a 4-atom Fe cluster on bare TiN(111), ending in Ti, lowest flat-lying form / DFT (PBEsol) (remark: the slab's magnetism may be an artefact; its magnetic state differs between methods) / shortest Fe-Fe distance in the cluster: 2.28 Å / distance to the nearest surface Ti atom: 2.36 Å / cluster charge by Bader (QTAIM) partitioning: -2.09 e / cluster-projected net spin moment, Hirshfeld scheme: 9.6 μB / cluster–support adhesion energy, E_adh (gas-phase cluster fixed in the adsorbed geometry as reference, positive for binding): 11.01 eV
Fe_3/ML-WSe2 (ML = monolayer), most stable structure that is 3D or stands on the surface / r²SCAN+rVV10 / shortest Fe-Fe distance in the cluster: 2.25 Å / distance to the nearest surface Se atom: 2.28 Å / cluster charge by Bader (QTAIM) partitioning: 0.68 e / cluster-projected net spin moment, Hirshfeld scheme: 8.4 μB / cluster–support adhesion energy, E_adh (gas-phase cluster fixed in the adsorbed geometry as reference, positive for binding): 1.86 eV